[a learned potential, quasi-harmonic to first order, on a structure that the potential relaxed and DFT didn't] CrB-type YSi [Cmcm]: thermal expansion coefficient along the c axis at 300 K from a machine-learned potential = 10.9 ×10⁻⁶ K⁻¹